Simulation summary

V3Mo2Cr4 (#164), (10-10) surface, 3.6 Å film; r2SCAN meta-GGA; nearest-neighbor distance averaged over all atoms 2.269 Å; film thickness (nucleus to nucleus) 2.210 Å; minimum interatomic distance 2.145 Å
Ca3Mg2Ga (#12), aluminum substituting for gallium (AlGa), 1 in 6; HSE06 hybrid DFT (remark: doubtful: it includes the strain energy of another functional's geometry); substitutional energy 0.46 eV
WSTe, neutral sulfur-site vacancy (VS) in a sheet, 36-atom cell; DFT-LDA; CBM depth below vacuum 4.27 eV
Be3ZnTe4 (P-43m); optPBE-vdW; aggregate compressional wave velocity V_P 4.342 km s⁻¹; S-wave velocity of the polycrystalline material 2.538 km s⁻¹; θ_D from elastic constants 287.7 K
SrPt4B (P6/mmm), Ir substituting for Pt (6-fold site), 1 in 24; r2SCAN meta-GGA; D(E) averaged from about 0.4 eV below to about 0.4 eV above E_F 0.527 states/eV per atom
V3Mo2 (#166), (11-20) surface, 6.3 Å film; PET-MAD-S 1.6 (machine-learned potential); surface formation energy 2.96 J/m²
La2IrPd (P4/mmm), (110) surface, 7.6 Å film; DFT (PBEsol); D(E) averaged from about 0.2 eV below to about 0.2 eV above E_F 0.543 states/eV per atom
LT-TiPtGe, magnesium substituting for platinum (MgPt), 1 in 8; r2SCAN+D3(BJ)-ATM; total spin moment per cell 2 Bohr magnetons; largest local magnetic moment (spin contribution) 0.481 Bohr magnetons
Au2CuSn3 (C2/m), (100) surface, 13.0 Å film; r2SCAN+SOC; D(E) averaged from about 0.2 eV below to about 0.2 eV above E_F 0.360 states/eV per atom
GaAl3As3Sb (Amm2), In substituting for Ga, 12.5% In; HSE06 hybrid DFT; theoretical widest gap in the density of states around E_F 0.927 eV; theoretical energy of the lowest unoccupied state relative to the highest occupied state 0.927 eV
ZrTeS4 (#10), two-dimensional crystal, 4 layers; r2SCAN+D3(BJ); cleaving energy 0.33 J/m²
chalcopyrite Ga2AsSb, selenium substituting for arsenic (SeAs), 1 in 8; SCAN+rVV10 (remark: doubtful: it includes the strain energy of another functional's geometry); substitutional energy 0.38 eV
Ni6CuGe (#187), neutral nickel-site vacancy (VNi) (site 2 of 2), 24-atom cell; N12; D(E) averaged from about 0.4 eV below to about 0.4 eV above E_F 1.300 states/eV per atom; spin polarization around the Fermi energy -14.86 %; largest local magnetic moment (spin contribution) 0.186 Bohr magnetons
LuScCu2O2Se2 (#99), neutral copper-site vacancy (VCu), 32-atom cell; DFT (PBEsol); average displacement of first-nearest-neighbor atoms away from the defect site -0.058 Å; largest host-atom relaxation distance 0.072 Å
Ta4Mo3 (C2/m), (100) surface, 5.1 Å film; PBEsol+DMFT; theoretical band gap 0.00 eV
MgLaRhSi2 (#119), (100) surface, 10.3 Å film; HSE06 hybrid DFT; D(E) averaged from about 0.2 eV below to about 0.2 eV above E_F 0.454 states/eV per atom